Compound, System, Method, Remark, Result
amorphous Ga-Zn-O with Ga:Zn = 1:1, "Zn atom (bonded to 4 O at 1.91 to 2.08 Å) (the lower in coupling of 2 such), non-defective cell, melt-quench realization 8", LAK on r²SCAN geometries, such values missed their lab check; a learned potential made the glass, quadrupole coupling C_Q of ⁶⁷Zn -21.2 MHz
amorphous In-Zn-O with In:Zn = 1:5, "Zn atom (neighbours O at 1.95, 2.02 and 2.05 Å; H at 1.62 Å; nearest metal Zn at 3.09 Å; 1.62 Å from the defect) at two interstitial H from a split H2 (charge 0; as one H on metal and a hydroxyl; the metals nearest to either H are Zn at 1.6 Å, Zn at 2.4 Å, Zn at 2.5 Å, In at 2.6 Å and In at 2.7 Å)", r2SCAN, such values missed their lab check; a learned potential made the glass; includes a lasting rearrangement of the glass, quadrupole coupling C_Q of ⁶⁷Zn -23.5 MHz; field-gradient asymmetry η 0.85
amorphous In-Zn-O with In:Zn = 1:2, "Zn atom (bonded to 4 O; 3.93 Å from the defect) at an O vacancy with two H 4.1 and 4.2 Å away (charge 0; as two H on metals; the missing O was bonded to 4 In; the metals nearest to the vacant site are In at 2.3 Å, In at 2.6 Å, In at 2.6 Å, In at 2.8 Å and Zn at 3.0 Å)", r2SCAN, such values missed their lab check; a learned potential made the glass, quadrupole coupling C_Q of ⁶⁷Zn 22.5 MHz; field-gradient asymmetry η 0.89
amorphous In-Zn oxide (In:Zn = 1:3), "Zn atom (bonded to 4 O; 2.44 Å from the defect) (the lower in coupling of 2 such) at an O vacancy holding two H (charge +2; as one H on metal and a hydroxyl; the missing O was bonded to 3 In and 1 Zn; nearest metals Zn at 1.7 Å, In at 2.0 Å, In at 2.6 Å, In at 3.0 Å and In at 3.6 Å)", LAK on r²SCAN geometries, such values missed their lab check; a learned potential made the glass, quadrupole coupling C_Q of ⁶⁷Zn 21.1 MHz